First-principles data

| compound | symmetry | theory | Fermi-level density of states [per eV per atom] |
|---|---|---|---|
| tetragonal ordered CaIn0.5Ga0.5 | P4/mmm | DFT (r2SCAN) | 0.41 |
| tetragonal PdIr2Y3 | P4/mmm | DFT (r2SCAN) | 0.38 |
| orthorhombic IrNiFe14 | Cmmm | DFT (r2SCAN) | 0.48 |
| Y4PSe3 | I4/mmm | DFT (r2SCAN) | 0.37 |